[GGA-PBEsol] α-cristobalite SiO2(101) surface with 4.9 single silanol groups per nm², band of the scissor of CH2 bonded to C and N (mixed with the scissor of CH2 bonded to two C; 3 modes per cell) at the reacting site after the step O-H* + SiMe3(NC4H8) → O-SiMe2(NC4H8)* + CH4, 1.6 nm² cell (remark: not checked against measurements; the product may have lower forms; rough, from few k-points): total in-plane IR intensity per cell (both components added) = 25 km/mol
[PBE0-D3(BJ)/SMD//B3LYP-D4] cleavage of the Si–Ge bond by aqueous HF2⁻ in the Si(OH)3-GeH3 cluster model of SiGe, 3 further explicit waters, etchant at 1 mol/L, associative path (remark: this method missed its lab check): second-intermediate free energy referenced to the free reactants (bond broken, entering group bonded to the centre, 25 °C) = 10.8 kJ mol⁻¹
[r2SCAN molecular dynamics] fluorinated monoclinic HfO2(-111) at a coverage of 18.3 F nm⁻², one impact of a neutral 50 eV Ar atom, incident at 75° from the normal, on a line that passes 1.62 Å from F 0.6 Å above the top and 1.93 Å from F 1.8 Å above the top, slab at 0 K, at the moment of the greatest force on the projectile (remark: one trajectory, not a mean): force on the incident particle = 21.8 eV/Å, separation between the projectile and its nearest F neighbour = 1.64 angstrom, vertical distance of the projectile below the host's top atom (negative above it) = -2.38 angstrom, projectile KE = 38.19 eV
[LAK on r2SCAN+rVV10 geometries] 2H-MoTe2 (space group P63/mmc) with Hf replacing 4.17% of the Mo atoms (5.4×10²⁰ cm⁻³), bulk layered crystal, periodic array of neutral dopants, at the undoped r2SCAN+rVV10 lattice, site symmetry mm2, no spin-orbit coupling (remark: not checked against measurements; another form is close in energy, and other methods may prefer it): magnetic moment per dopant atom = 2 μB, local magnetic moment of Hf = 0.08 μB, magnetic moment on the atoms neighboring Hf = -0.10 μB
[DD-r2SCAN] rhombohedral perovskite LaAlO3, point defect Ca_La, in its lowest form at each charge (remark: rough, as the host's stress is far from linear; the supercell may bias an open shell's anisotropy; not checked against measurements): lowest diagonal component of the elastic dipole tensor in its principal axes, for charge state +1 and a Fermi level at the valence band edge (positive if it swells the crystal) = -10.6 eV, P_2 (principal elastic dipole components ordered P_1 ≤ P_2 ≤ P_3, positive = expansive), q = +1, E_F = E_VBM = 2.6 eV, highest principal component of the elastic dipole tensor, P_max (charge state +1, Fermi level at the valence band maximum, positive for expansion of the host) = 3.9 eV
[r2SCAN+rVV10//rev-vdW-DF2] Al(CH3CH(CH2)CH3)Cl* -> Al(CH3CH(CH2)CH3)* + Cl* on D023-ZrAl3(110), Al terminated (remark: this method puts whole depositions too far uphill): surface reaction energy ΔE, each adsorbate in its own cell = 0.03 eV
[G0W0@ωB97X-D3(BJ)//ωB97X-D3(BJ)] gaseous AlCl(NiPr2), name: chloro(diisopropylamido)aluminium (remark: not checked against measurements): ionization energy of occupied level 7, counted from the highest, degenerate levels grouped = 12.1 eV, ionization energy of occupied level 8, counted from the highest, degenerate levels grouped = 12.7 eV, ionization energy of occupied level 9, counted from the highest, degenerate levels grouped = 13.2 eV, ionization energy of occupied level 10, counted from the highest, degenerate levels grouped = 13.7 eV, ionization energy of occupied level 11, counted from the highest, degenerate levels grouped = 14.0 eV, ionization energy of occupied level 12, counted from the highest, degenerate levels grouped = 14.3 eV
[r2SCAN-D4/SMD//B3LYP-D4] aqueous-phase Si-H cleavage reaction between HF and the SiH(SiH3)2-H cluster representing silicon, 4 further explicit waters, etchant at 1 mol/L, associative path (remark: this method missed its lab check): largest free energy barrier at 25 °C measured from the reactants or any preceding minimum = 76.0 kJ mol⁻¹, log10(k_Eyring/s⁻¹) per bond at 25 °C with 1 mol/L etchant = -0.5
[r²SCAN] a Ga vacancy near the interface of Al2O3 on Ga-terminated GaAs(001), 9.0 Å into the GaAs from interface 2, the lower cation-terminated (001) face of GaAs against Al2O3, at a site bonded to 4 As (remark: one site in one model; shallow levels aren't counted; the defect moves or rebonds away from this site): equilibrium charge state with E_F = E_VBM of GaAs = 1 e, stable charge state at the CBM of GaAs = -3 e
[r²SCAN] Pmc2₁ MgZnO2 with an Nb-for-Mg substitution level of 3.12% (6.6×10²⁰ cm⁻³), ordered alloy, periodic array of neutral dopants, at the undoped r2SCAN lattice, no spin-orbit coupling (remark: not checked against measurements): percentage contribution of niobium to the conduction band minimum (CBM) = 0.9 %, minority-spin CBM minus majority-spin CBM = 0.024 eV
[DD-RSH-CAM] YAG (Y3Al5O12) (space group Ia-3d), point defect Er_Y (remark: a further charge may be stable): only stable charge state q = 0.00 e
[r2SCAN on r2SCAN+rVV10 geometries] amorphous phase of InGaZnO4, reaction Ga-O + CH3OH → Ga-OCH3 + H-O of one molecule with one Ga-O bond, at one 1.91 Å bond picked for a low transition state, with the attacked Ga bonded to 5 O, and the leaving O to 2 Ga and 1 In at angles of 104° and 105° to the bond (remark: barely checked against measurements; a learned potential made the glass; other bonds change too; probably about 0.2 eV too low, to judge by coupled cluster on molecules; the search is unsure in glasses with a metal; includes the molecule's move from another atom, where it may react more easily): activation energy relative to the molecule's lowest-energy state next to the bond = 0.21 eV